We ran DFT-r2SCAN on fluorine interstitial solute in the (112)[1-10] symmetric tilt grain boundary of WSi$_{2}$ with the C11b structure (areal solute density 1/0.82 nm⁻²) (remark: not checked against measurements) and found that its minimum segregation energy over all sites, referenced to an interstitial site in bulk WSi$_{2}$ (negative = attractive) is -3.39 eV.